DFT results

Calculations on the neutral point defect Sn<sub>Rh</sub> in CaRh<sub>3</sub>Sn<sub>2</sub> [P6mm, no. 183] (36 atoms/cell) with HISS yield a density of states within about 0.4 eV of the Fermi energy of 0.275 states/eV per atom.
Calculations on a neutral Al-on-Pd antisite (4-fold site) in La2Pd3CuAl4 [P-4m2] (30-atom cell) with r²SCAN yield a density of states within about 0.4 eV of the Fermi energy of 0.631 states/eV per atom.
With r2SCAN+rVV10, we obtain for the point defect Tl<sub>Al</sub> (12-fold site) in ε-Fe<sub>5</sub>Al<sub>8</sub> (on 1 of 16 sublattice sites) a density of states within about 0.4 eV of the Fermi energy of 0.384 states/eV per atom, a spin polarization ratio near the Fermi energy of -31.97 %, a total spin moment per cell of 17.16 μ_B and a maximum site-projected spin moment of 2.266 μ_B.
Calculations on Hg substituting for Ag in BeAg2SnTe4 [I-42m] (1 in 8) with r2SCAN+SOC (remark: doubtful: the average over energy may be far from the value at the Fermi level itself, and can even change the other way) yield a density of states within about 0.4 eV of the Fermi energy of 0.199 states/eV per atom.